First-principles data

With scalar-relativistic LDA, we obtain for an isolated pair of neutral Cd atoms (lowest electronic state found, classical scattering by the repulsive part of the potential, by centre-of-mass energy) (remark: not checked against measurements) a diffusion cross section at 100 eV of 5.41 Å², a diffusion cross section at 300 eV of 3.48 Å², a diffusion cross section at 1000 eV of 1.94 Å² and a diffusion cross section at 3000 eV of 1.06 Å².
Calculations on the etch step (*Ge)(*GeH)(*Si)Si(OH) + H2O(g) → (*GeH)(*Si)Si(OH)2 + *GeH (H2O breaking the Si-Ge back bond) on (100)-oriented Si0.5Ge0.5 with every surface dimer passivated as Si–OH and Ge–H, on alternate sides of the dimer row (scission of the 2.39 Å bond at the Si center initially coordinated by one O (1.66 Å), one Si (2.36 Å) and two Ge (2.39, 2.47 Å), 1.22 nm² cell) with r2SCAN+rVV10 (remark: its k-points omit Γ, so the gap may be too wide; one random arrangement of the alloy) yield a highest occupied level of the slab relative to the vacuum level before reaction of -4.72 eV and a vacuum-aligned LUMO level of the starting slab of -3.24 eV.
Calculations on a neutral Mn atom interacting with a neutral Ag atom in vacuum (most stable electronic state found, E = 0 for the dissociated atoms) with scalar-relativistic PBE0 (remark: not checked against measurements) yield an interaction potential at an internuclear distance of 0.25 Å of 11875.4 eV, an interaction potential at an internuclear distance of 0.3 Å of 7616.6 eV, an interaction potential at an internuclear distance of 0.35 Å of 5120.2 eV, an interaction potential at an internuclear distance of 0.4 Å of 3566.0 eV, an interaction potential at an internuclear distance of 0.45 Å of 2560.4 eV and an interaction potential at an internuclear distance of 0.5 Å of 1889.9 eV.
Calculations on Al,Ge-codoped t-Hf0.5Zr0.5O2 (P42/nmc) with 6.25% Al and 3.12% Ge on the cation sublattice and 1.56% of O sites vacant for charge compensation (zero pressure, one Zr15Hf14Al2GeO63 SQS) with r2SCAN+rVV10 (remark: not checked against measurements; the tetragonal cell is distorted, and is tetragonal only on average) yield an isotropic aggregate bulk modulus, (K_V + K_R)/2 of 207 GPa and a G_VRH of 77 GPa.
Calculations on an ordered monolayer of the thiol C11H24OS (R-SH → RS* + ½ H2, R = 11-hydroxyundecyl) on clean (100) facet of TiN (packing density 3.2 molecules/nm², 2 per supercell) with r2SCAN+rVV10 on rev-vdW-DF2 geometries (remark: not checked against measurements) yield a ΔE_rxn per molecule (vs uncoated surface + gas, negative if favourable) of -2.29 eV and a Φ_bare of 2.79 eV.
With ωB97X-D3(BJ), we obtain for gaseous AsH2Cl⁻ (doublet, anion of: chloroarsine) a center-to-ligand As-H separation of 1.519 Å, an As–Cl distance of 2.895 Å, a smallest angle subtended at arsenic by its chlorine and hydrogen neighbours of 85 deg, a largest chlorine–arsenic–hydrogen bond angle of 86 deg and an angle H-As-H of 92 deg.
With transition-state theory on optB88-vdW//r2SCAN+rVV10, we obtain for the reaction [C4H9S]* + MoO2Cl2 → Cl* + [C4H9S]MoO2Cl at a full inhibitor layer of butanethiol (bound by BuSH + OH* → C4H9S* + H2O; 5.2 per nm²), less one molecule per cell, on amorphous InGaZnO4 surface with an OH density of 6.9 nm⁻² (A = 1.16 nm², P = 10 Pa) (remark: not checked against measurements; an unconfirmed saddle; one patch of a glass that a learned potential made; the separated products may be too high; the slab has a lower form; with estimated vibrations) a log10 of the site-normalised net rate (s⁻¹) at 250 °C, parallel reactions not considered of 2.5, a log10 of the site-normalised net rate (s⁻¹) at 400 °C, parallel reactions not considered of 2.7 and a log10 of the site-normalised net rate (s⁻¹) at 550 °C, parallel reactions not considered of 2.4.
With r2SCAN+rVV10, we obtain for monoclinic (P21/c) ZrO2 with uncompensated vacancies on 1.56% of the O sites (clamped to the polar phase's (001) plane at -2% biaxial strain, in its own lowest orientation, Zr32O63 cell) a Z*(Zr), mean of 5.27 e and a Z*(O), mean of -2.68 e.
With optB88-vdW//rev-vdW-DF2, we obtain for N2 adsorbed on Al-terminated θ-CuAl2(001) (remark: the same calculation in rev-vdW-DF2 missed its lab check; the surface itself rearranges) an E_ads (negative if bound) of -0.61 eV and a ΔE_form (ref. NH3(g) and H2(g)) of 0.93 eV.
With RPBE//rev-vdW-DF2, we obtain for the C–C scission C2(a) → 2 C(a) on the Ni(111) slab (remark: not checked against measurements) a reaction energy relative to isolated adsorbed species, without coadsorbate interactions of 0.51 eV.
Calculations on Si–N bond scission by NH4⁺/HF2⁻ in water for the Si(OH)3-NHSiH3 cluster model of silicon nitride (reactants plus 3 explicit H2O, preformed etchant complex conc. 1 M, associative mechanism) with LC-ωPBE-D3(BJ)/SMD//B3LYP-D4 (remark: this method missed its lab check; the change with temperature is unreliable; ωB97M-V's Si-N barriers are far below those from measured etch rates) yield a per-bond log10 TST rate (rate in s⁻¹) for 1 M preassociated etchant at T = 80 °C of 3.3.
With r2SCAN+rVV10//rev-vdW-DF2, we obtain for the reaction AlH(CH3)* → Al(CH3)* + H* on Al-terminated Al3Ti(110) (remark: this method puts whole depositions too far uphill) a reaction energy relative to isolated adsorbed species, without coadsorbate interactions of 0.04 eV.